Simulation summary

## Ge3S2Se4, 2D sheet
HSE06 hybrid DFT results
remark: doubtful: the result may owe much to the strain of another method's geometry
E_vac − E_CBM: 5.61 eV